Calculated properties

| Compound | System | Theory | Remark | O 1s BE shift (initial state only) vs. mean O BE of the defect-free film [eV] | Initial-state ΔBE(O 1s) vs. the same atom without the defect [eV] |
|---|---|---|---|---|---|
| amorphous InGaZnO4 (cooled at 270 K/ps) | O atom (bonded to 2 In and 1 Ga; 2.89 Å from the defect) at interstitial H (charge -1; as a hydroxyl; nearest metals Zn at 2.5 Å, Ga at 2.6 Å, Zn at 2.6 Å, Ga at 2.8 Å and In at 2.8 Å) | DFT (r2SCAN) | not checked against measurements; a learned potential made the glass; it may ionize in a larger cell; metals trap two of the electrons, and in HSE06 such forms are almost never as stable as charge +1; without the cell's charged background, about 0.2 eV higher per unit of positive charge; with the core hole its sign may differ | -0.20 | 0.00 |